{"formula": "ZrNbMoN5", "sg": "P-1", "xc": "DFT-r2SCAN", "crystal density [g cm⁻³]": 5.45, "decomposition energy ΔE_d (compound minus competing phases) [meV per atom]": 134, "cohesive energy [eV per atom]": 6.13}
{"formula": "BiSc2Se5", "sg": "C2/m", "xc": "r2SCAN+rVV10", "crystal density [g cm⁻³]": 5.48, "decomposition energy ΔE_d (compound minus competing phases) [meV per atom]": 44, "cohesive energy [eV per atom]": 4.39}
{"formula": "SrSi2", "sg": "Pnma", "experimental value": "SrSi2 (cubic, P4332): density 3.45 g/cm³ (about 1.5 wt% Ca impurity, X-ray density)", "xc": "DFT-r2SCAN", "crystal density [g cm⁻³]": 3.08, "decomposition energy ΔE_d (compound minus competing phases) [meV per atom]": 33, "cohesive energy [eV per atom]": 4.10}
{"formula": "ZrNO4", "sg": "P-1", "xc": "r2SCAN+rVV10", "crystal density [g cm⁻³]": 3.77, "decomposition energy ΔE_d (compound minus competing phases) [meV per atom]": 54, "cohesive energy [eV per atom]": 5.66}
{"formula": "PtMoO5", "sg": "P21/c", "xc": "r2SCAN+rVV10", "crystal density [g cm⁻³]": 8.01, "decomposition energy ΔE_d (compound minus competing phases) [meV per atom]": 45, "cohesive energy [eV per atom]": 5.21}
{"formula": "Ag2SnTe3", "sg": "C2/m", "xc": "r2SCAN+rVV10", "crystal density [g cm⁻³]": 7.58, "decomposition energy ΔE_d (compound minus competing phases) [meV per atom]": 24, "cohesive energy [eV per atom]": 3.02, "DOS at E_F [per eV per atom]": 0.54}
{"formula": "Ga(CO3)F", "sg": "P21/c", "xc": "r2SCAN+rVV10", "crystal density [g cm⁻³]": 4.07, "decomposition energy ΔE_d (compound minus competing phases) [meV per atom]": 19, "cohesive energy [eV per atom]": 5.29}
{"formula": "CrZn3P4", "sg": "Pca21", "xc": "r2SCAN+rVV10", "crystal density [g cm⁻³]": 4.67, "decomposition energy ΔE_d (compound minus competing phases) [meV per atom]": 135, "cohesive energy [eV per atom]": 3.09, "DOS at E_F [per eV per atom]": 0.03}
{"formula": "LiBa3RuNb4O15", "sg": "P-1", "xc": "DFT-r2SCAN", "crystal density [g cm⁻³]": 5.97, "decomposition energy ΔE_d (compound minus competing phases) [meV per atom]": 48, "cohesive energy [eV per atom]": 6.27}
{"formula": "BiTeS4", "sg": "C2/m", "xc": "r2SCAN+rVV10", "crystal density [g cm⁻³]": 5.00, "decomposition energy ΔE_d (compound minus competing phases) [meV per atom]": 80, "cohesive energy [eV per atom]": 3.00}
{"formula": "CuAs3", "sg": "I-42d", "xc": "r2SCAN+rVV10", "crystal density [g cm⁻³]": 5.60, "cohesive energy [eV per atom]": 3.28, "DOS at E_F [per eV per atom]": 0.066}
{"formula": "KTiCd5", "sg": "P4/nmm", "xc": "DFT-r2SCAN", "crystal density [g cm⁻³]": 5.82, "decomposition energy ΔE_d (compound minus competing phases) [meV per atom]": 117, "cohesive energy [eV per atom]": 1.55, "DOS at E_F [per eV per atom]": 0.52}
{"formula": "Sn2GeAs4", "sg": "P-42c", "xc": "r2SCAN+rVV10", "crystal density [g cm⁻³]": 5.56, "decomposition energy ΔE_d (compound minus competing phases) [meV per atom]": 35, "cohesive energy [eV per atom]": 3.36}
{"formula": "CaNi5H7", "sg": "P63mc", "xc": "DFT-r2SCAN", "crystal density [g cm⁻³]": 5.46, "decomposition energy ΔE_d (compound minus competing phases) [meV per atom]": 49, "cohesive energy [eV per atom]": 3.39, "DOS at E_F [per eV per atom]": 0.37}
{"formula": "LuFe10Si2", "sg": "Immm", "xc": "DFT-r2SCAN", "crystal density [g cm⁻³]": 7.93, "decomposition energy ΔE_d (compound minus competing phases) [meV per atom]": 23, "cohesive energy [eV per atom]": 4.83, "DOS at E_F [per eV per atom]": 0.56}
{"formula": "Ga2TaTe5", "sg": "P21/m", "xc": "r2SCAN+rVV10", "crystal density [g cm⁻³]": 6.09, "decomposition energy ΔE_d (compound minus competing phases) [meV per atom]": 132, "cohesive energy [eV per atom]": 3.63, "DOS at E_F [per eV per atom]": 0.27}